{"compound": "monoclinic La6AsP3Se2", "space_group": "#5", "system": "+1.6% biaxial strain in the (100) plane", "method": "HISS+SOC", "atomic volume [Å³/atom]": 28.6}
{"compound": "rhombohedral CaSrNBr", "space_group": "#166", "system": "on the lattice of SrCaNI", "method": "PET-OMAD-S+D3(BJ) (machine-learned potential)", "lowest ω_opt(Γ) (< 0 if imaginary) [cm-1]": 42.63}